DFT results

At the RPBE ΔSCF on r²SCAN+rVV10 geometries level, a surface W atom (bonded to 10 W, and to 2 N of the adsorbate; level with the adsorbate-free surface's top heavy atom; one of 2 alike) beside intact adsorbed N2 on bare W(110) (coverage 0.88 per nm²) (remark: its lab check passed, but had no case like this) shows a BE(W 4f7/2) relative to the Fermi edge with single-line experimental calibration of 31.50 eV and a W 4f7/2 core-level shift with respect to the substrate line of 0.11 eV.